First-principles data

WHfSi$_{2}$O$_{8}$ in C2/m / PBE+D3(BJ) / density of states within about 0.4 eV of the Fermi level 0.220 states/eV per atom